r²SCAN run on NiPd2Sb4 (C2/m) finished: density of electronic states at εF = 0.41 per eV per atom
r²SCAN run on Ti3CrRh2 (P4/mmm) finished: magnetisation μ0M = 0.065 T, spin polarisation at the Fermi level = -27 %
r²SCAN run on FeNi6Al (P4/mmm) finished: logarithmic derivative of the magnetic moment with respect to volume = 0.54, hydrostatic bulk modulus = 206 GPa
HSE run on KCON5 (P2_1/c) finished: calculated energy band gap = 2.41 eV
r2SCAN+rVV10 run on Sr2NiSb2 (C2/m) finished: volume = 28.8 Å³/atom
r2SCAN+rVV10 run on MgN2I2 (C2/m) finished: absolute value of the nuclear quadrupole coupling constant of nitrogen = 5.68 MHz, highest ν_NQR(N) = 4.26 MHz, iodine electric field gradient (Vzz) = -4.39 ×10²¹ V/m², quadrupole asymmetry parameter for iodine = 0.04, absolute value of the nuclear quadrupole coupling constant of iodine = 73.0 MHz, highest ν_NQR(I) = 21.9 MHz
r2SCAN+rVV10 run on Cs2OsO2Cl4 (I4/mmm) finished: electron band mass = 11.00 mₑ
r²SCAN run on Pd4Cu5B (C2/m) finished: K0 = 165 GPa